Simulation summary

vdW-DF2 run on tetragonal MgY2Zn (P4/mmm) finished: C13 = 39.99 GPa, C33 = 52.61 GPa, C44 = 36.32 GPa, Hill-averaged Poisson ratio = 0.299, longitudinal sound velocity vl (polycrystalline) = 4.182 km/s, polycrystalline shear wave velocity = 2.237 km/s
PBEsol run on tetragonal WRu2Si (P4/mmm) finished: C13 = 240.1 GPa, C33 = 450.8 GPa, C44 = 165.1 GPa, Hill-averaged Poisson ratio = 0.289, longitudinal sound velocity vl (polycrystalline) = 6.346 km/s, polycrystalline shear wave velocity = 3.458 km/s